With r²SCAN, we obtain for TbHg (space group Pm-3m) a phonon cutoff energy of 14 meV.
Calculations on calcium copper selenite (space group C2/c) (at 300 kelvin) with r²SCAN yield a grain-interior phonon thermal conductivity parallel to a at 100 nm grain size of 1.9 W/mK, a lattice contribution to the thermal conductivity along b within one grain of size 100 nm of 3.7 W/mK and a κL along c in a single 100 nm grain of 2.5 W/mK.
Calculations on K3GdAs2S8 (space group C2/c) with r²SCAN+rVV10 yield a single-axis rms displacement u_rms (K, 298 K) of 0.222 angstrom, a single-axis rms displacement u_rms (Gd, 298 K) of 0.119 angstrom, a single-axis rms displacement u_rms (As, 298 K) of 0.125 angstrom and a single-axis rms displacement u_rms (S, 298 K) of 0.148 angstrom.
With r²SCAN, we obtain for monoclinic scandium oxide a square root of the a-axis mean-square displacement of Sc at 298 K of 0.072 angstrom, a root-mean-square displacement of scandium atoms along b at 298 K of 0.062 angstrom, a root-mean-square displacement of scandium along the c axis at 298 K of 0.066 angstrom, a square root of the a-axis mean-square displacement of O at 298 K of 0.081 angstrom, a root-mean-square displacement of oxygen atoms along b at 298 K of 0.073 angstrom and a root-mean-square displacement of oxygen along the c axis at 298 K of 0.072 angstrom.
Calculations on Sr8Sb4OF2 (space group I4/mmm) with r²SCAN+rVV10 (remark: has imaginary modes) yield a most imaginary phonon frequency of -67 1/cm, a largest phonon frequency in the Brillouin zone of 421 1/cm and a highest LO phonon frequency at Γ of 346 1/cm.
With r²SCAN + SOC, we obtain for electrons in Sr2PtTeO6 (space group C2/m) a S at carrier concentration 1e+18 cm⁻³ and T = 300 K of -685 μV K⁻¹, a S at carrier concentration 1e+19 cm⁻³ and T = 300 K of -486 μV K⁻¹, a S at carrier concentration 1e+20 cm⁻³ and T = 300 K of -290 μV K⁻¹ and a S at carrier concentration 1e+21 cm⁻³ and T = 300 K of -107 μV K⁻¹.
Calculations on LiPtF6 (space group R-3) with r²SCAN yield a mean atomic volume of 12 Å3/atom.
With r²SCAN, we obtain for La6IrO12 (space group R-3) a dNN(Ir–O) of 1.96 angstrom and a dNN(La–O) of 2.33 angstrom.